{"compound": "amorphous SiO2 with 4.1 OH groups/nm²", "system": "C atom (in a molecule with no bond to the surface; bonded to 3 H and C; one of 2 alike) of intact adsorbed acetylacetone (enol), at a coverage of 0.69/nm²", "method": "PBEsol ΔSCF on r2SCAN+rVV10 geometries", "remark": "not checked against measurements; one small patch, and a learned potential made the glass; the surface is metastable, as it has a lower form", "C 1s binding energy shift referenced to gas-phase 2,4-pentanedione (C bonded to 3 H and C), mean over 2 such atoms [eV]": -0.48}